DFT results

HSE06 gives substitutional Se on the O site in α-quartz SiO2 (remark: the host's gap may be too narrow) a transition level ε(0/+1) measured from the VBM of 2.12 eV and a donor ionization energy (0/+1) of 5.71 eV.